Calculated properties

crystal & system & functional & DOS near EF (about ±0.4 eV) [states/eV per atom] & total magnetization of the cell [μ_B] & largest local spin magnetic moment μ_spin [μ_B] \\
\hline
scheelite-type potassium tetraoxoruthenate(VII) & Cs substitutional on K, 1-in-4 replacement & HSE06 & 0.004 & 4 & 0.446 \\